With PBEsol on r²SCAN+rVV10 geometries, we obtain for a substrate-free ZrO2 film 5 cation layers thick, cut parallel to the (110) plane of the cubic Fm-3m crystal (symmetry-restricted, without adsorbates) (remark: not checked against measurements) a parent bulk phase energy with the monoclinic (P21/c) bulk set to zero of 143.3 meV per cation. With one-shot HSE06 on r²SCAN+rVV10 orbitals and geometries, we obtain for a free-standing (100) slab of tetragonal (P42/nmc) HfO2 with 8 cation layers (indexing cell: 3.6 × 3.6 × 5.2 Å, adsorbate: O (as peroxide), coverage per face: 1 O per 37 Å² cell) (remark: not checked against measurements) a parent bulk phase energy with the monoclinic (P21/c) bulk set to zero of 155.5 meV per cation. Calculations on a free-standing (001) film of 6 cation layers cut from polar orthorhombic (Pca21) Hf0.5Zr0.5O2 (polar axis c, Hf and Zr in alternate planes, with 1 HF taken up on each face per 26 Å² cell, faces named by its polarization as cut) with PBEsol on r²SCAN+rVV10 geometries (remark: not checked against measurements) yield a parent bulk phase energy with the monoclinic (P21/c) bulk set to zero of 55.8 meV per cation.